Calculated properties

With r2SCAN+rVV10, we obtain for LaBiIn2Te4 [P2/m] a formation energy of -0.7 eV per atom.
With r2SCAN, we obtain for La21Cr8C12Sb7 [Fm-3m] a formation energy of -0.7 eV per atom.
With r2SCAN+rVV10, we obtain for RbCeCoS3 [Cmcm] a formation energy of -1.6 eV per atom.
Calculations on CuCdRhF6 [P4_2nm] with r2SCAN yield a formation energy of -1.9 eV per atom.